Ge4Se3S in P-1, substitutional Si on the Ge site (Si_Ge), ordered alloy phase, 2i site with 1 S and 2 Se in the first coordination shell, ⟨d⟩ = 2.53 Å, atoms exchanged with pure-element reservoirs by r2SCAN+rVV10 with HSE06 band edges (remark: not checked against measurements) => formation energy with Fermi level in mid gap 0.43 eV, most stable charge with Fermi level in mid gap 0.00 e
amorphous In-Zn oxide (In:Zn = 1:2), O atom (bonded to 3 In and 1 Zn; to 3 In and 2 Zn without the defect; 3.27 Å from the defect) at interstitial H (charge -1; as H on metal; nearest metals Zn at 1.7 Å, In at 2.0 Å, Zn at 2.7 Å, In at 2.8 Å and Zn at 2.9 Å) by LAK on r2SCAN geometries (remark: such values missed their lab check; a learned potential made the glass; usually not the lowest form at this charge; includes a lasting rearrangement of the glass) => quadrupole coupling C_Q of ¹⁷O 2.21 MHz
2H-MoS2, substitutional C on the S site complexed with substitutional W on the Mo site (C_S–W_Mo), 2H polytype, at the measured lattice, charge -1, Cs symmetry, local vibrational mode: the 2nd highest of 3 by DFT (PBEsol) => harmonic wavenumber 581 cm-1
initially bare NiSi(010) surface (Pnma, shortest axis b) at an adsorbed S coverage of 7.1 nm⁻², periodic surface cell, 1.13 nm² in area by r2SCAN+rVV10 (remark: a rebuilt layer, which a real surface needn't reach; the starting surface has a lower form) => work function 5.09 eV, change in work function from the unmodified surface 0.31 eV